Calculated properties

Crystal & Space group & System & Theory & Remark & Result \\
\hline
bare (10-10) face of AlN & - & C atom (bonded to 2 H, N and C; C-N 1.45 Å, C-C 1.53 Å; one of 3 alike) of intact adsorbed Hf(NEtMe)4, at a coverage of 0.59/nm² & HSE06 ΔSCF on r2SCAN+rVV10 geometries & its lab check passed, but had no case like this; partly dissociated, with a bond stretched by over 18%; at best metastable, as a reacted form is lower & binding energy Eb of the carbon 1s level with respect to the vacuum level of the surface without adsorbates (calibrated to one measured line) 291.00 eV \\
polar orthorhombic Hf0.5Zr0.5O2 (space group 29) with cation-site Ba at 6.25% and compensating O vacancies on 3.12% of the O sublattice & - & biaxially strained (+2%) (111) film, single Hf15Zr15Ba2O62 SQS, coherent polarization reversal, O-crossing path through Pbcm (cation planes traversed) & DFT (LDA) & the same calculation in r2SCAN+rVV10 missed its lab check; the polar phase is strongly distorted; real films switch at far lower fields & ideal coercive field from the steepest point of the switching energy profile, forward 15.0 MV/cm; intrinsic coercive field from the maximum slope of the switching path, backward 16.4 MV/cm \\
MoI4 on I-precovered Mo(110) (5.3 I/nm²) & - & 1.12 nm² surface supercell & RPBE//rev-vdW-DF2 & the same calculation in rev-vdW-DF2 missed its lab check on clean surfaces; an adsorbed state may be short-lived & adsorption energy E_ads (negative = bound) 0.26 eV \\
CH3NCH2CH(CH3)O* → CH3CHCH2NCH3* + O* on θ-CuAl2(101) (Al/Cu-terminated) & - & - & harmonic transition-state theory on rev-vdW-DF2 & this method missed its lab check on barriers; the surface itself rearranges & 300 °C reverse rate constant per site at unit coverages, log10(k/s⁻¹) -0.4 \\
the aqueous equilibrium [Mo(H2O)6]³⁺ + C2H4NO2⁻ ⇌ [Mo(C2H4NO2)(H2O)4]²⁺ + 2 H2O & - & ligand, in any protonation state: glycinate & ωB97M-V/SMD//B3LYP-D4 with 12 explicit outer waters & this method missed its lab check; the method's mean absolute error on like measurements is 2.5 log units & base-10 logarithm of the binding constant K at 25 °C 9.0; standard molar Gibbs energy of reaction at 25 °C -51.2 kJ mol⁻¹ \\
α-quartz SiO2 & P3221 & N on O's site next to interstitial F, net spin 1 μB at charge -1 and 0 μB at charge -2 & HISS & it has rearranged away from the named sites; the pair isn't bound at some charges; this method missed its lab check & E(-/2-) - E_VBM 5.54 eV; E_CBM - E(-/2-) 3.43 eV \\
interstitial O near the Al2O3/GaN(0001) interface & - & 3.2 Å into the GaN from interface 1, the Ga face, (0001), of GaN against Al2O3, bonded to 4 Ga at charge +2, bonded to 2 Ga + 1 N at charge 0 & DFT-HSE06 & one site in one model; a metastable level; includes a wider rearrangement of the stack; the defect moves or rebonds away from this site; this method missed its lab check & energy of the +2/+1 transition level relative to the valence-band edge of GaN 1.29 eV; thermodynamic transition level (+2/+1), energy below the conduction band edge of GaN 1.92 eV; (+2/+1) charge transition level above the VBM of amorphous Al2O3 1.69 eV; depth of the (+2/+1) defect level below the conduction band edge of amorphous Al2O3 3.75 eV; energy of the +1/0 transition level relative to the valence-band edge of GaN 1.09 eV; thermodynamic transition level (+1/0), energy below the conduction band edge of GaN 2.13 eV \\
am-InGaZnO4 & - & In atom (neighbours O at 2.10, 2.20, 2.23, 2.24 and 2.41 Å; H at 1.80 Å; nearest metal Zn at 3.09 Å; 1.8 Å from the defect) at an O vacancy with one H 3.4 Å away (charge -1; as H on metal; the missing O was bonded to 3 In and 1 Ga; the metals nearest to the vacant site are Ga at 1.5 Å, Zn at 1.9 Å, Ga at 2.2 Å, Zn at 3.2 Å and Ga at 3.3 Å) & DFT-r2SCAN & not checked against measurements; a learned potential made the glass; metals trap two of the electrons, and in HSE06 such forms are almost never as stable as charge +1; without the cell's charged background, about 0.2 eV higher per unit of positive charge; with the core hole its sign may differ & initial-state In 1s binding energy relative to the average for indium in the defect-free film -0.07 eV; initial-state ΔBE(In 1s) vs. the same atom without the defect 0.16 eV \\
Si-O hydrolysis of SiF3-OAl(OH)2(H2O) (Al silicate cluster) aided by H3PO4(aq) & - & 3 extra explicit H2O, [etchant] = 1 M, associative alternative to the lowest pathway found & r2SCAN-D4/SMD//B3LYP-D4 & this method missed its lab check; the metal has fewer neighbors than in many solids, so may react far more easily than its film; the metal may hold too few waters; forms with a further bridge, which can be much lower, were left out & Gibbs energy of activation at 25 °C taken as the largest increase from the reactants or any preceding minimum 54.6 kJ mol⁻¹ \\
surface reaction (CH3)2NNH2_ads → CH3N(CH2)NH2_ads + H_ads on Rh(111) with 3.0 × 10¹⁴ cm⁻² of preadsorbed CH2CHCH2 & - & 1.01 nm² surface supercell & harmonic transition-state theory on rev-vdW-DF2 & this method missed its lab check on clean surfaces' barriers; the barrier may be too high, as the path starts above the reactants' lowest state; the layer rearranges into a higher form than its reference, and a lower one may exist; any barrier to entering the layer is left out; may be too fast, as any rise to the separated fragments isn't counted & log10 of the reactive sticking coefficient at 300 °C, neglecting site blocking by the layer -4.3 \\
near-interface Si dangling bond (back bonds: 2 Si, 1 O) in SiO2 on Si(001) & - & 1.2 Å into the Si from interface 1, total charge 0, reaction: Si• + HF → Si-F + H & DFT-r2SCAN & one path at one site in one model; not checked against measurements & reaction energy from isolated reactants to isolated products -0.32 eV \\
SiHMe3 adsorbed on Si0.5Ge0.5(100), with OH on each dimer's Si and H on its Ge, on alternate sides of the row & - & coverage 0.82 per nm², reacted: split into SiC3H10O (with OH from the surface, unbound) and H (on Si), 1 Si-H bond opened & rev-vdW-DF2//r2SCAN+rVV10 & not checked against measurements; one random arrangement of the alloy; other products may be lower & reactive adsorption energy relative to the gas-phase molecule (negative = exothermic) -0.72 eV \\